wurtzite gallium mononitride, Ge at the N position, charge 0, spin 1/2, about C1 symmetry, nucleus: Ga with 3 N at 1.95 Å and 1 Ge at 2.24 Å, 2.24 Å from the atom with the most spin | HSE06 | nuclear quadrupole coupling constant (NQCC) of gallium-69 -11.6 MHz | asymmetry parameter η 0.02 | integrated spin magnetization in the atom's Voronoi volume 0.001 electrons | spin-up minus spin-down s occupation in the atom's PAW sphere -0.004 electrons | p-orbital spin population in the atom's PAW sphere -0.006 electrons | atomic d spin population ρd (PAW sphere) 0.004 electrons
β-gallium sesquioxide, interstitial C, charge +3, spin 1/2, about Cs symmetry, nucleus: Ga with 4 O at 1.79 to 1.96 Å, 2.68 Å from the atom with the most spin | r²SCAN on HSE06 geometries (remark: this charge is never the stable one) | nuclear quadrupole coupling constant (NQCC) of gallium-69 43.0 MHz | integrated spin magnetization in the atom's Voronoi volume 0.018 electrons
InGaZnO4 (P2/m), Mn on Ga's site, Ga and Zn ordered in rows, charge +1, spin 3/2, about Cs symmetry, nucleus: Ga with 5 O at 1.86 to 2.17 Å, 3.36 Å from the atom with the most spin, mean of 2 alike | HSE06 | nuclear quadrupole coupling constant (NQCC) of gallium-69 10.7 MHz | asymmetry parameter η 0.88 | integrated spin magnetization in the atom's Voronoi volume 0.007 electrons | spin-up minus spin-down s occupation in the atom's PAW sphere 0.004 electrons | p-orbital spin population in the atom's PAW sphere 0.005 electrons | atomic d spin population ρd (PAW sphere) 0.001 electrons